| crystal | space group | theory | result |
|---|---|---|---|
| ScRu2B3 (scandium ruthenium boride) | Cmcm | DFT-r2SCAN | closest B–B contact distance 1.72 Å; d_NN(Ru–B) 2.17 Å; d_NN(Sc–B) 2.51 Å |
| Mn7O12 | Im-3 | r2SCAN+U | d_NN(Mn–O) 1.91 Å |
| PuCdSb2 (plutonium cadmium antimonide) | P4/nmm | r2SCAN+rVV10 | d_NN(Cd–Sb) 3.01 Å; closest Sb–Sb contact distance 3.12 Å; d_NN(Pu–Sb) 3.22 Å |
| ZrGeTeSe3 | Cmc21 | r2SCAN+rVV10 | closest Se–Se contact distance 2.36 Å; d_NN(Ge–Se) 2.50 Å; d_NN(Ge–Te) 2.67 Å; d_NN(Zr–Se) 2.74 Å |